Calculated properties

| Formula | Case | Functional | Remark | Result |
|---|---|---|---|---|
| reduced-density amorphous InGaZnO$_4$ (ρ = 4.75 g cm⁻³) | O atom (bonded to 1 Ga and 2 Zn; 3.96 Å from the defect) at an O vacancy holding one H (charge +1; as H on metal; the missing O was bonded to 2 Ga and 1 Zn; nearest metals Zn at 2.0 Å, Ga at 2.5 Å, Ga at 3.3 Å, In at 3.6 Å and In at 3.7 Å) | DFT (r2SCAN) | not checked against measurements; a learned potential made the glass; includes a lasting rearrangement of the glass; without the cell's charged background, about 0.2 eV higher per unit of positive charge; with the core hole its sign may differ | initial-state O 1s core-level binding energy shift relative to the O average in the defect-free film 0.08 eV; O 1s binding energy shift without final-state effects, relative to the same atom in the absence of the defect -0.14 eV |
| TiBr$_4$ adsorbate on a bare silicon (100) substrate, p(2×2) buckled-dimer surface | adsorbed without dissociation, 0.85/nm² | r²SCAN+rVV10 | partly dissociated, with a bond stretched by over 18%; the gap nearly closes, so it's sensitive to the cell and method; at best metastable, as a reacted form is lower in r2SCAN+rVV10 | E$_{vac}$(after adsorption) − E$_{vac}$(before adsorption) -0.17 eV; absolute net spin population of the adsorbate from Hirshfeld analysis 1.06 μ_B |
| isolated neutral F–In atom pair | putative electronic ground state | scalar-relativistic r²SCAN | - | highest occupied molecular orbital energy at a separation of 0.2 Å -6.03 eV; highest occupied molecular orbital energy at a separation of 0.25 Å -5.71 eV; highest occupied molecular orbital energy at a separation of 0.3 Å -5.62 eV; highest occupied molecular orbital energy at a separation of 0.35 Å -5.36 eV; highest occupied molecular orbital energy at a separation of 0.4 Å -4.55 eV; highest occupied molecular orbital energy at a separation of 0.45 Å -4.31 eV |
| the gas-phase dissociative electron attachment e⁻ + Zr(MeCp)Me → ZrMe + MeCp⁻ | - | ωB97M-V//ωB97X-D3(BJ) | not checked against measurements; a ground state's spin is unsure | thermodynamic threshold energy at 0 K 2.83 eV |
| atomic Cl adsorbed on Si-terminated tetragonal MoSi2(112) precovered with 19.4 Mo per nm² | 1.24 nm² cell | optB88-vdW//rev-vdW-DF2 | the same calculation in rev-vdW-DF2 missed its lab check on clean surfaces; the surface itself rearranges; the layer rearranges into a lower form than its reference | adsorption energy E$_{ads}$ (negative = bound) -4.97 eV; change in adsorbate binding energy from the clean surface (positive = weakened, negative = strengthened) -1.20 eV |
| CH$_3$OH* → CH$_3$* + OH* on Mo(110) precovered with 7.1 F atoms/nm² | slab area 1.12 × 10⁻¹⁴ cm² per cell | harmonic transition-state theory on rev-vdW-DF2 | this method missed its lab check on clean surfaces' barriers; the barrier may be too high, as the path starts above the reactants' lowest state; the layer rearranges into a higher form than its reference, and a lower one may exist | log10 of the rate constant of the forward reaction in s⁻¹ at 200 °C 1.1; log10 of the rate constant of the forward reaction in s⁻¹ at 300 °C 3.5; log10 of the rate constant of the forward reaction in s⁻¹ at 400 °C 5.1; log10 of the unblocked reaction probability per gas-surface encounter at 300 °C (no blocking by the layer) -6.4 |
| gas-phase dissociative ionization e⁻ + SeMe(vinyl) → SeMe + C2H3⁺ + 2 e⁻ | - | CCSD(T)//ωB97X-D3(BJ) | not checked against measurements | thermodynamic threshold energy at 0 K 11.74 eV |
| gaseous Bi(OtBu)3 | name: tris(tert-butoxo)bismuth | binary-encounter-Bethe (BEB) theory on Hartree-Fock orbitals with an ωB97M-V threshold | not checked against measurements | total cross section for ionization by electron impact at 70 eV 39.2 Å²; total cross section for ionization by electron impact at 100 eV 38.6 Å²; total cross section for ionization by electron impact at 200 eV 31.1 Å²; total cross section for ionization by electron impact at 500 eV 18.4 Å²; total cross section for ionization by electron impact at 1000 eV 11.2 Å² |